DFT results

r²SCAN+rVV10 gives CsAl2S3Br [C2] a formation energy of -1.40 eV/atom.
r²SCAN+rVV10 gives Th2AsPo5 [Amm2] a formation energy of -0.81 eV/atom.
HSE06 predicts that GaAlN2 [Pmn21] has a formation energy of -1.02 eV/atom.
r²SCAN+rVV10 gives RhReAs2Te2 [P21] a formation energy of -0.33 eV/atom.